Calculated properties

| crystal | case | theory | remark | electric quadrupole coupling constant C_Q of the O-17 nucleus [MHz] |
|---|---|---|---|---|
| a-InZnO (In:Zn = 2:1) | O atom (bonded to 3 In and 1 Zn at 1.89 to 2.27 Å), pristine structure from quench run 7 | HSE06 on r2SCAN geometries | such values missed their lab check; a learned potential made the glass | -2.38 |
| amorphous In-Ga-Zn-O (In:Ga:Zn = 5:1:6) | O atom (bonded to 2 In and 1 Zn; to 3 In and 1 Zn without the defect; 2.20 Å from the defect) at interstitial H (charge -1; as H on metal; nearest metals In at 1.8 Å, In at 1.9 Å, In at 2.8 Å, Ga at 3.1 Å and In at 3.5 Å) | LAK on r2SCAN geometries | such values missed their lab check; a learned potential made the glass; usually not the lowest form at this charge; includes a lasting rearrangement of the glass | 3.79 |